N in the Cu (fcc) Σ7 (111) twist grain boundary, interstitial solute, N/A = 0.86 nm⁻² by r²SCAN (remark: the solute changed the boundary's structure) => d_min(N-Cu) 1.95 Å, q_Bader(N solute) -1.22 e, dilation normal to the GB plane relative to the clean GB 0.03 Å